Within r²SCAN, Rh3Sc2Si [P63/mmc] is found to have a ΔEf of -1.02 eV/atom.

GaOPtSc4 [Cmcm] was studied in r²SCAN, where its theoretical Eg equals 0.00 eV.

Cr4USe8 [R-3m] was studied in r²SCAN, where its average Bader volume per Cr atom equals 10.7 Å³, its average Bader volume per U atom equals 21.0 Å³ and its average Bader volume per Se atom equals 29.8 Å³.

I2Sn3Te2 [C2/m] was studied in r2SCAN+rVV10, where its ΔEf equals -0.36 eV/atom.

GaTe3Y [Ama2] was studied in r2SCAN+rVV10 shifted to the HSE06 gap, where its n(0) equals 2.83, its ε_inf equals 8.03, its index of refraction n for 589 nm light equals 3.34, its static electronic birefringence equals 0.188, its birefringence at a wavelength of 589 nm equals 0.444 and its threshold energy for direct absorption of 1 per micrometer equals 1.75 eV.

Within r²SCAN, CdHoNi4 [F-43m] is found to have an unscreened plasma frequency of 3.44 eV, a Fermi-surface rms average of vF of 3.50 ×10⁵ m/s, a ρλ of 15.5 ×10⁻¹⁶ Ω m² and a spin polarisation of the current of -28 %.

C13H13ClN4O6 [P-1] was studied in r2SCAN+rVV10 shifted to the HSE06 gap, where its threshold energy for direct absorption of 1 per micrometer equals 3.42 eV, its theoretical blueshift of the absorption onset from the bandgap equals 0.03 eV, its threshold energy for direct absorption of 10 per micrometer equals 3.46 eV, its optical absorption coefficient for vertical transitions at a wavelength of 589 nm equals 0.00 per μm and its limiting efficiency of a 0.5-micrometre-thick solar cell based on the direct absorption spectrum equals 1.0 %.

Within r²SCAN, Fe2Co [C2/m] is found to have a ΔEf of -0.13 eV/atom.

C5Ni2Sc4 [Pmm2] was studied in r²SCAN, where its G-modulus equals 108 GPa, its Young's modulus (Y) equals 265 GPa, its negative ratio of transverse to axial strain equals 0.23, its mass per unit volume equals 4.57 g/cm³, its B equals 161 GPa and its universal anisotropy index A^U equals 0.25.

Sc2FeRu4RhB2 [P4/mbm] was studied in r²SCAN, where its volume equals 12.9 Å3/atom.

Within r²SCAN, NSc3Zn [R-3c] is found to have a real relative permittivity (n² − k²) at 633 nm of 6.5 and an optical dielectric constant (imaginary part, 633 nm) of 15.

Within r²SCAN, Al3C4U2 [P63/mmc] is found to have an electron occupation of the 6d subshell per uranium atom of 2.6, an electron occupation of the 5f subshell per uranium atom of 2.7, a band center ε_5f − EF of occupied U states of -0.82 eV, an electron occupation of the 3p subshell per aluminum atom of 1.5, an electron occupation of the 2p subshell per carbon atom of 3.4 and a band center ε_2p − EF of occupied C states of -3.22 eV.

Within r2SCAN+rVV10, GeAs3 [R-3m] is found to have an electron occupation of the 4s subshell per germanium atom of 1.6, a band center ε_4s − EF of occupied Ge states of -7.94 eV, an electron occupation of the 4p subshell per germanium atom of 2.4, a band center ε_4p − EF of occupied Ge states of -3.84 eV, an electron occupation of the 4s subshell per arsenic atom of 1.7 and a band center ε_4s − EF of occupied As states of -10.89 eV.

Within r²SCAN, Rb3NaW2O8 [P-3m1] is found to have an elastic modulus c11 of 51.3 GPa, an elastic modulus c12 of 19.6 GPa, an elastic modulus c13 of 9.8 GPa, an elastic modulus c33 of 85.5 GPa, an elastic modulus c44 of 11.5 GPa and an elastic modulus c14 of 1.4 GPa.

O4RuSr [I41/amd] was studied in r²SCAN, where its elastic modulus c11 equals 105 GPa, its elastic modulus c12 equals 34.5 GPa, its elastic modulus c13 equals 39.9 GPa, its elastic modulus c33 equals 154 GPa, its elastic modulus c44 equals 19.5 GPa and its elastic modulus c66 equals 3.6 GPa.

PdCuGa2 [P4/mmm] was studied in r²SCAN, where its ΔEf equals -0.29 eV/atom.

Within r2SCAN shifted to the HSE06 gap + spin-orbit coupling, Ba3Sr3Bi2N2 [P63/mmc] is found to have a real part of the refractive index at 589 nm with the electric field perpendicular to c of 3.40 and a refractive index n in the crystallographic c direction at λ = 589 nm of 3.39.

Co2Sb2TiZr [Pm] was studied in r²SCAN, where its electron effective mass m* equals 1.80 m_e.

NiAs-type nickel bismuthide was studied in r²SCAN, where its density of states at the Fermi level with spin-orbit coupling equals 0.67 per eV per atom.

BInIrNi2 [P4/mmm] was studied in r²SCAN, where its electron occupation of the 5p subshell per indium atom equals 2.2, its band center ε_5p − EF of occupied In states equals -4.21 eV, its electron occupation of the 2p subshell per boron atom equals 2.7 and its band center ε_2p − EF of occupied B states equals -5.23 eV.

arsenopyrite-type RuSbTe was studied in r²SCAN, where its Bader partial charge averaged over Ru sites equals -0.27 e, its Bader partial charge averaged over Sb sites equals 0.31 e and its Bader partial charge averaged over Te sites equals -0.04 e.

NiSn6Tm2 [Cmmm] was studied in r²SCAN, where its bare Drude plasma energy equals 4.65 eV, its smallest principal Drude plasma energy ħω_p equals 2.80 eV, its lowest plasmon excitation energy equals 14.31 eV, its plasmonic FOM (−Re ε/Im ε) at 633 nm equals 0.21, its opaque-surface solar absorptance α_sol equals 37 % and its visible light transmittance of a 10 nm film equals 20 %.

As2KO8Ta [C2/m] was studied in r²SCAN, where its r²SCAN energy gap without spin-orbit interaction equals 3.45 eV.

Within r2SCAN+rVV10, Cs2MnTiTe4 [Fddd] is found to have an electron effective mass m* of 2.30 m_e.

Within r²SCAN, Au4Ca2Ga3Mn [P-4m2] is found to have a size of the spin moment per manganese atom with spin-orbit interaction included of 4.17 Bohr magnetons.

O4PdTe [Pbcn] was studied in r²SCAN, where its ΔEf equals -0.75 eV/atom.

Within r²SCAN, Mn4TiV3 [Pmmm] is found to have a Js of 0.16 T and a spin polarisation P(EF) of -24 %.

Within r2SCAN+rVV10, Au2K3RbSb2 [Pm] is found to have an energy separation ΔE to the next valence band of 0.51 eV.

SrRu2Ge2B [P4/mmm] was studied in r²SCAN, where its reflectance (λ = 450 nm) equals 41 %, its reflectance (λ = 550 nm) equals 38 %, its reflectance (λ = 633 nm) equals 44 % and its reflectance (λ = 650 nm) equals 45 %.

As4GeSr4 [P42/nmc] was studied in r2SCAN+rVV10, where its G-modulus equals 28.4 GPa, its Young's modulus (Y) equals 70.8 GPa, its negative ratio of transverse to axial strain equals 0.25, its mass per unit volume equals 4.59 g/cm³, its B equals 46.8 GPa and its universal anisotropy index A^U equals 0.22.

O8SnV3 [P1] was studied in r2SCAN+U shifted to the HSE06 gap, where its n(589 nm) at 17° from c equals 2.62, its principal refractive index at 589 nm (16° from b) equals 2.94 and its refractive index at 589 nm in a direction 20° from the a axis equals 3.08.

GaIr2Ni4Si [P-4m2] was studied in r²SCAN, where its interband ε2 at 0.5 eV equals 50, its interband ε2 at 0.75 eV equals 38, its interband ε2 at 1 eV equals 38, its interband ε2 at 1.25 eV equals 37, its interband ε2 at 1.5 eV equals 32 and its interband ε2 at 2 eV equals 27.